r2SCAN on r2SCAN+rVV10 geometries run on clean monoclinic HfO2(-111) surface, F atom (bonded to Hf of the surface) of reacted TaF5 (split into F4Ta (on Hf and O) and F (on Hf)), surface coverage 0.76 nm⁻² (remark: other products may be lower) finished: ground-state partial charge on F from Bader analysis = -0.70 e, Bader charge of F with the core hole (hole charge included) = 0.04 e, Bader electrons gained by the adsorbate upon core-hole creation (overestimates the charge transfer) = 0.23
r2SCAN on r2SCAN+rVV10 geometries run on clean Pt(111), F atom (in F5W; bonded to W; F-W 1.87 Å) of the adsorbed product of the step WF6 → WF5* + F*, surface coverage 0.94 nm⁻² (remark: the program warned about the relaxation's electronic state; the product may have lower forms) finished: ground-state partial charge on F from Bader analysis = -0.56 e
DFT-r2SCAN run on zircon-type HfO4Si, oxygen-site vacancy adjacent to a fluorine-on-oxygen substitution, charge -1, atom: F with 2 Hf at 2.06 to 2.21 Å, 1 O at 2.38 Å and 1 Si at 2.59 Å, part of the defect finished: ground-state q_Bader(F) = -0.77 e
r2SCAN on r2SCAN+rVV10 geometries run on fluorinated wurtzite ZnO(10-10), with 11.9 F per nm², F atom (bonded to 2 Zn of the surface) of reacted MoF6 (split into F5MoO (with O from the slab, on Zn) and F (on Zn)), coverage 0.75 per nm² (remark: the surface is metastable, as it has a lower form; other products may be lower) finished: ground-state partial charge on F from Bader analysis = -0.76 e, Bader charge of F with the core hole (hole charge included) = -0.05 e, Bader electrons gained by the adsorbate upon core-hole creation (overestimates the charge transfer) = 0.22
r2SCAN on r2SCAN+rVV10 geometries run on clean InP(110), F atom (in F3S, which has no bond to the surface; bonded to S; F-S 1.53 Å) of reacted SF6 (split into F3S (with no bond to the surface), 2 × F (on In) and F (on P)), surface coverage 0.68 nm⁻² (remark: other products may be lower; less sure, as electrons probably drifted into a level that the hole pulls down; a charge-transfer final state, so the main line may lie higher) finished: Bader charge of F with the core hole (hole charge included) = 0.02 e, Bader electrons gained by the adsorbate upon core-hole creation (overestimates the charge transfer) = 0.42
r2SCAN on r2SCAN+rVV10 geometries run on SH/H-terminated Ge(100)-(2×1) (one of each per dimer, all SH on the same side of the dimer row), F atom (in F5W; bonded to W; F-W 1.89 Å) of the adsorbed product of the step S-H* + WF6 → S-WF5* + HF, surface coverage 0.78 nm⁻² (remark: the product may have lower forms; less sure, as electrons probably drifted into a level that the hole pulls down) finished: Bader charge of F with the core hole (hole charge included) = 0.03 e, Bader electrons gained by the adsorbate upon core-hole creation (overestimates the charge transfer) = 0.55
r2SCAN on r2SCAN+rVV10 geometries run on (101) face of alpha-cristobalite SiO2 with 2.4 O-bound trimethylsilyl groups and 2.4 OH groups per square nanometre, F atom (in C5H5F3O2; bonded to C; one of 3 alike) of reacted trifluoroacetylacetone (enol) (turned into C6H8F3O2 (with CH3 from the slab, on Si)), surface coverage 0.61 nm⁻² (remark: one of several forms of this termination; other products may be lower) finished: ground-state partial charge on F from Bader analysis = -0.67 e, Bader charge of F with the core hole (hole charge included) = 0.06 e, Bader electrons gained by the adsorbate upon core-hole creation (overestimates the charge transfer) = 0.18, full span of initial-state F 1s XPS shifts within the set of like atoms (highest − lowest) = 0.09 eV
r2SCAN on r2SCAN+rVV10 geometries run on amorphous Al2O3 with 7.2 F per nm², F atom (bonded to C; one of 2 alike) of intact adsorbed CF2, coverage 0.90 per nm² (remark: one small patch, and a learned potential made the glass; the surface is metastable, as it has a lower form; at best metastable, as a reacted form is lower) finished: ground-state partial charge on F from Bader analysis = -0.64 e
DFT-r2SCAN run on fluorite CaF2, oxygen-on-fluorine substitution adjacent to a sodium-on-calcium substitution, charge state +2 (remark: HSE06 may give another structure) finished: q_Bader(F) averaged over 2 atoms 2.0 Å from the defect center = -0.49 e, Q_F (Bader, single atom at r = 2.2 Å from the defect centre) = -0.19 e, Q_F (Bader, single atom at r = 2.4 Å from the defect centre) = -0.85 e, q_Bader(F) averaged over 2 atoms 3.0 Å from the defect center = -0.85 e, q_Bader(Ca) averaged over 2 atoms 3.3 Å from the defect center = 1.68 e, q_Bader(F) averaged over 2 atoms 3.4 Å from the defect center = -0.84 e
DFT-r2SCAN run on an extra F atom in amorphous W64B20N16, in one cell, at the most stable site, with nearby atoms W 2.08, W 2.18, W 2.30 Å away (remark: a most stable site has a host atom moved to another place, and a lower one may have been missed; a learned potential made the glass) finished: q_Bader(F) = -0.77 e, approximate partial volume of F = 7.6 Å3, largest displacement of any host atom (here N) = 3.24 Å
r2SCAN on r2SCAN+rVV10 geometries run on hydroxylated monoclinic ZrO2(-111), with 4.5 bridging OH per nm², F atom (bonded to Xe, and to Zr of the surface) of intact adsorbed XeF2, coverage 0.75 per nm² (remark: at best metastable, as a reacted form is lower) finished: ground-state partial charge on F from Bader analysis = -0.65 e
r2SCAN on r2SCAN+rVV10 geometries run on (111) face of silicon whose topmost atoms each carry a single chlorine atom, F atom (in CF2; bonded to C; one of 2 alike) of reacted CF2 (turned into CClF2 (with Cl from the slab, on Si)), surface coverage 0.87 nm⁻² (remark: other products may be lower) finished: ground-state partial charge on F from Bader analysis = -0.67 e, Bader charge of F with the core hole (hole charge included) = 0.03 e, Bader electrons gained by the adsorbate upon core-hole creation (overestimates the charge transfer) = 0.41